* O6PtSbSr in P312, trigonal: r2SCAN site moments (Pt) 0.30 μB, site moments (O) 0.10 μB
* In4Sn in C2/m, monoclinic: r2SCAN nearest neighbours (In–Sn) 3.26 Å, nearest neighbours (In–In) 3.27 Å
* Lu2CoGa8 in P4/mmm: r2SCAN electrons per atom (filled shells, Ga 4s) 1.0, band centre from the Fermi level (filled shells, Ga 4s) -6.65 eV, electrons per atom (filled shells, Ga 4p) 2.0, band centre from the Fermi level (filled shells, Ga 4p) -3.85 eV
* Ag3RbSSe in C2/m, monoclinic: r2SCAN mean Bader charge (Rb) 0.82 e, mean Bader charge (Ag) 0.27 e, mean Bader charge (Se) -0.75 e, mean Bader charge (S) -0.88 e
* AsCFeNa2O7 in P21/m, monoclinic: r2SCAN+U formation energy -1.79 eV/atom
* F6InPu in Fm-3m, cubic: r2SCAN site moments (Pu) 4.39 μB
* CTa3Zn3 in Fd-3m, cubic: r2SCAN states at the Fermi level per eV per atom of its element (Ta 5d) 0.57, states at the Fermi level per eV per atom of its element (Zn 3d) 0.012, states at the Fermi level per eV per atom of its element (C 2p) 0.074
* CuYZn in P-62m, hexagonal: r2SCAN mean Bader basin volume (Y) 16.0 Å³, mean Bader basin volume (Cu) 20.4 Å³, mean Bader basin volume (Zn) 19.2 Å³
* Ti2CuGa in P4/mmm: r2SCAN states at the Fermi level per eV per atom of its element (Ti 3d) 0.95, states at the Fermi level per eV per atom of its element (Cu 3d) 0.15, states at the Fermi level per eV per atom of its element (Ga 4s) 0.018, states at the Fermi level per eV per atom of its element (Ga 4p) 0.17
* Al14Cr in P42/mnm, tetragonal: r2SCAN mean Bader charge (Cr) -0.59 e, mean Bader charge (Al) 0.04 e
* VNi3Pd2 in Cmmm: r2SCAN colour CIELAB (L*) 88, colour CIELAB (a*) 0.00, colour CIELAB (b*) 1, colour CIELAB (C*) 1
* Sr2GeAsP in P21/m: r2SCAN+rVV10 colour CIELAB (L*) 66, colour CIELAB (a*) 0.00, colour CIELAB (b*) 6, colour CIELAB (C*) 6
* Tl4UO5 in I4/m: r2SCAN elastic constant (C11) 57.7 GPa, elastic constant (C12) 17.5 GPa, elastic constant (C13) 38.7 GPa, elastic constant (C33) 97.2 GPa, elastic constant (C44) 26.3 GPa, elastic constant (C66) 13.0 GPa
* C7H6O3S in P21/c, monoclinic: r2SCAN+rVV10 formation energy -0.25 eV/atom
* AgAuZnZr in F-43m, cubic: r2SCAN formation energy -0.32 eV/atom
* Se3Ti2 in P21/m, monoclinic: r2SCAN states at the Fermi level per eV per atom of its element (Ti 3d) 0.85, states at the Fermi level per eV per atom of its element (Se 4p) 0.075